First-principles data

At the PBE0-D3(BJ) on r2SCAN+rVV10 geometries level, the reaction Si-O + H2S → Si-SH + H-O of one molecule with one Si-O bond in SiO₂ glass (avg. over 3 typical bond sites) (remark: the same calculation in r2SCAN+rVV10 missed its lab check on reaction energies; a learned potential made the glass) shows a reaction energy (from the free gas and the empty glass, negative if favourable) of 1.39 eV.

According to r2SCAN+rVV10 on rescaled PBEsol geometries, the [11̄0] step on the (110) surface of Cu in Fm3̄m (non-reconstructed (9 9 1̄) vicinal slab, 1 ML step height, 16.1 Å terrace width) (remark: rough, as it depends on the slab's thickness; such dipoles came out smaller than the few measured ones) has a step dipole moment per period (positive if it lowers the work function) of -0.041 D.

According to transition-state theory on ωB97M-V//r2SCAN+rVV10, the reaction O-H* + Ru(EtCp)2 → O-Ru(EtCp)* + EtCpH (Ru(EtCp)2 = bis(ethylcyclopentadienyl)ruthenium) at a full inhibitor layer of 3-hexyne (bound by hexyne + H* → C6H11*; 2.5 per nm²) on a-HfO₂ (6.7 OH/nm²) (lateral cell area 1.19 nm², under 10 Pa of gas) (remark: not checked against measurements; from a constrained structure, not a true saddle; one patch of a glass that a learned potential made; with estimated vibrations) has a log10 of the net rate per site in s⁻¹, ignoring competing reactions (150 °C) of -25.6, a log10 of the net rate per site in s⁻¹, ignoring competing reactions (250 °C) of -21.1 and a log10 of the net rate per site in s⁻¹, ignoring competing reactions (350 °C) of -18.0.

According to r2SCAN+rVV10, 3-layer WSe₂ with AbA BaB AbA stacking (registry given bottom first, anions in caps) has a spacing between the facing atomic planes of layers 1 and 2 (from the bottom) of 3.265 Å and a spacing between the facing atomic planes of layers 2 and 3 (from the bottom) of 3.265 Å.